DFT results

Task: estimate the SevenNet-0 (machine-learned potential) result for a sheet of NbSe2 (+2.4% biaxial strain in its plane).
Answer: strain energy Es 12.43 meV per atom and average in-plane stress (tensile positive) 2.320 N/m

Q: What does MACE-MPA-0 (machine-learned potential) give for LaSi2TaO8 in I-4, No. 82?
A: The mean atomic volume is 11 A^3/atom.

Q: What does r²SCAN+rVV10 give for NiPtSi2 in Pmc2_1, No. 26 (uniaxially strained by +1% along [010]) (remark: doubtful: it includes the strain energy of another functional's geometry)?
A: The strain energy Es is 2.273 meV per atom.

Q: What does PET-OMat-S+D3(BJ) (machine-learned potential) give for BiSb3Te6 in R-3m, No. 166?
A: The formation energy per atom is -0.2 eV atom⁻¹.